Simulation summary

Within transition-state theory on r2SCAN+rVV10, the reaction RuO4 → RuO4* (between the inhibitors) at a full inhibitor layer of butanoic acid (bound by nPrCOOH → C4H7O2* + ½ H2; 6.3 per nm²) on Ru(0001) (clean surface) (1.57 nm² surface unit cell, gas-phase pressure of 10 Pa) (remark: not checked against measurements; from a constrained structure, not a true saddle; the adsorbed precursor is ionized, so this holds only at about one per cell; the inhibitors move aside, over an unknown barrier; the top may be a constrained point on the way into the layer; with estimated vibrations) is found to have a log10 of the prefactor of the reaction from the adsorbed state in s⁻¹ (250 °C) of 12.1 and a log10 of the rate constant of the reaction from the adsorbed state in s⁻¹ (250 °C) of -12.9. Within transition-state theory on r2SCAN+rVV10, the reaction [C8H20NSi]* + Hf(NMe2)4 → NMe2* + [C8H20NSi]Hf(NMe2)3* (Hf(NMe2)4 = tetrakis(dimethylamido)hafnium) at a full inhibitor layer of (tert-butyl)(dimethylamino)dimethylsilane (bound by SiMe2(tBu)(NMe2) → SiC8H20N* + ½ H2; 2.0 per nm²) on W(110) (clean surface) (1.48 nm² surface unit cell, gas-phase pressure of 10 Pa) (remark: not checked against measurements; from a constrained structure, not a true saddle; with estimated vibrations) is found to have a log10 of the prefactor of the reaction from the adsorbed state in s⁻¹ (250 °C) of 8.5 and a log10 of the rate constant of the reaction from the adsorbed state in s⁻¹ (250 °C) of -28.0. The reaction [C12H28NSi]* + HfCp(NMe2)3 → NMe2* + [C12H28NSi]Hf(C5H5)(NMe2)2* (HfCp(NMe2)3 = (cyclopentadienyl)tris(dimethylamido)hafnium) at a full inhibitor layer of (dimethylamino)dimethyl(octyl)silane (bound by SiMe2(nOct)(NMe2) → SiC12H28N* + ½ H2; 1.3 per nm²) on bare Cu(111) (1.48 nm² cell, gas at 10 Pa) was studied in transition-state theory on r2SCAN+rVV10 (remark: not checked against measurements; with estimated vibrations), where its log10 of the prefactor of the reaction from the adsorbed state in s⁻¹ (250 °C) equals 12.7 and its log10 of the rate constant of the reaction from the adsorbed state in s⁻¹ (250 °C) equals -10.6. Within transition-state theory on r2SCAN+rVV10, the reaction MoO2Cl2 → MoO2Cl* + Cl* at a full inhibitor layer of (dimethylamino)trimethylsilane (bound by SiMe3(NMe2) + F* → C2H6N* + SiC3H9F; 2.5 per nm²), less one molecule per cell, on F-terminated amorphous HfO₂ (6.7 F nm⁻²) (1.19 nm² surface unit cell, gas-phase pressure of 10 Pa) (remark: not checked against measurements; one patch of a glass that a learned potential made; the slab has a lower form; with estimated vibrations) is found to have a log10 of the prefactor of the reaction from the adsorbed state in s⁻¹ (400 °C) of 13.2 and a log10 of the rate constant of the reaction from the adsorbed state in s⁻¹ (400 °C) of 6.8. Within transition-state theory on r2SCAN+rVV10, the reaction [C4H10Si]H* + Ru(EtCp)2 → [C4H10Si]Ru(EtCp)* + EtCpH (Ru(EtCp)2 = bis(ethylcyclopentadienyl)ruthenium) at a full inhibitor layer of butylsilane (bound by SiH3(nBu) → SiC4H11* + ½ H2; 5.6 per nm²) on clean TiN(100) surface (1.78 nm² surface unit cell, gas-phase pressure of 10 Pa) (remark: not checked against measurements; from a constrained structure, not a true saddle; other bonds change too; with estimated vibrations) is found to have a log10 of the prefactor of the reaction from the adsorbed state in s⁻¹ (250 °C) of 13.5 and a log10 of the rate constant of the reaction from the adsorbed state in s⁻¹ (250 °C) of -58.9.